Calculated properties

crystal, symmetry, system, theory, remark, result
molybdenum monoarsenide (MoAs), P-6m2, "(11-20) face, film thickness 6.6 Å", hybrid DFT (HSE06), -, theoretical bandgap energy 0.00 eV
Sr3Sc2Cu2O5Se2, I4/mmm, "neutral Cu vacancy, 28-atom cell, from the pure elements", hybrid DFT (HSE06), doubtful: it includes the strain energy of another functional's geometry, defect formation energy 0.95 eV
Ca2AlF8, -, "(100) slab, film thickness ~13 Å, plane indexed on the ordered lattice, Sr replacing the outermost Ca atoms", DFT (r2SCAN), -, theoretical bandgap energy 0.00 eV
ordered GaP0.625As0.375, P3m1, "neutral Ga vacancy (V_Ga) (site 2 of 8), calculated in a cell of 48 atoms", DFT (r2SCAN), -, mean radial shift ⟨Δr⟩ of the defect's first neighbours (negative if inward) -0.110 Å; largest atomic shift in the host crystal 0.136 Å
HfTi2SiC4, P3m1, "Zr dopant on a Ti site (Zr_Ti) (site 1 of 2), substitution level 1/8", DFT (r2SCAN), -, theoretical maximum bandgap in the neighbourhood of the Fermi energy 1.035 eV; theoretical energy gap between occupied and unoccupied states 1.035 eV
CoMnS3, P2_1/m, "(010) face, film thickness 6.5 Å", DFT (r2SCAN), doubtful, E_surf 0.86 J m-2
Zr2MoSi2, P4/mbm, "Ga dopant on a Si site (Ga_Si), substitution level 1/12", hybrid DFT (HSE06), -, "near-Fermi-level density of states (DOS, window half-width ≈ 0.4 eV) 0.282 states/eV per atom"
cobalt (Co), -, "(0001) slab, approximately 10 Å thick, with Rh on the outermost Co sites", DFT-PBEsol, -, workfunction 5.37 eV
Zn2CdHgAs8, C222, -, DFT (r2SCAN), doubtful: the gap is so narrow that the bands may be inverted, directionally averaged hole effective mass (harmonic mean) 0.656 m0
Ca2C2At, C2/c, -, r²SCAN+SOC, doubtful: it includes the strain energy of another functional's geometry, formation energy per atom -0.60 eV per atom
CdHgZn2S4, P-42m, -, DFT-PBEsol, -, theoretical maximum bandgap in the neighbourhood of the Fermi energy 0.893 eV; theoretical energy gap between occupied and unoccupied states 0.893 eV
Hf4N5, I4/m, -, r²SCAN+SOC, -, "near-Fermi-level density of states (DOS, window half-width ≈ 0.4 eV) 0.179 states/eV per atom"
FeCoAl2, P4/mmm, "Rh dopant on a Co site (Rh_Co), substitution level 1/8", DFT (r2SCAN), doubtful, "near-Fermi-level density of states (DOS, window half-width ≈ 0.4 eV) 0.499 states/eV per atom; spin polarization ratio near the Fermi energy -50.07 %; total spin moment per cell 6.826 Bohr magnetons; largest atomic spin magnetic moment 1.790 Bohr magnetons"
HfZrSe3Te, P-3m1, "neutral Se vacancy (V_Se) (site 1 of 3), calculated in a cell of 36 atoms", rev-vdW-DF2, -, "near-Fermi-level density of states (DOS, window half-width ≈ 0.4 eV) 0.365 states/eV per atom"
potassium magnesium chloride (KMgCl3), P4/mbm, "Te dopant on a Cl site (Te_Cl) (4-fold site), substitution level 1/24", r²SCAN+D3(BJ), -, total spin moment per cell 1 Bohr magnetons; largest atomic spin magnetic moment 0.522 Bohr magnetons
Ru2CuAl3, Pmma, "(001) surface, 12.6 Å film", DFT (LDA), -, workfunction 4.78 eV
low-pressure magnesium boron nitride, -, -, DSH, -, theoretical maximum bandgap in the neighbourhood of the Fermi energy 3.495 eV; theoretical energy gap between occupied and unoccupied states 3.495 eV
1T-hafnium disulfide, P-3m1, "ultrathin sheet, 1-layer", rev-vdW-DF2, -, directionally averaged hole effective mass (harmonic mean) 0.251 m0
Pb2HgO2Cl2, C2/m, "(010) face, film thickness 5.8 Å", DFT-PBEsol, -, EA 3.40 eV
BaAg2InSe4, I-42m, "(100) face, film thickness 7.2 Å", DFT (r2SCAN), -, workfunction 5.91 eV
ScPb2BiO6, P21/c, "(010) surface, 8.8 Å film", HISS+SOC, -, EA 4.06 eV
Fe4Co6NiPd5, P-1, -, MACE-MPA-0 (machine-learned potential), -, K_0 170 GPa
PuNiC2, Amm2, -, hybrid DFT (HSE06), -, "near-Fermi-level density of states (DOS, window half-width ≈ 0.2 eV) 0.267 states/eV per atom; spin polarization ratio near the Fermi energy 28.47 %; largest atomic spin magnetic moment 4.553 Bohr magnetons"
Sc5CuSe5S3, Cm, -, DFT-PBEsol, -, conduction-band effective mass 0.64 m0